Task: estimate the r2SCAN result for ZrTiFe₄ (space group F-43m).
Answer: volume dependence of the magnetic moment, ∂ln m/∂ln V 1.09 and bulk modulus −V(∂P/∂V) 142 GPa